Al<sub>2</sub>CrRu<sub>3</sub> in Cmmm, No. 65 | MACE-MPA-0 (machine-learned potential) | formation enthalpy: -0.5 eV/atom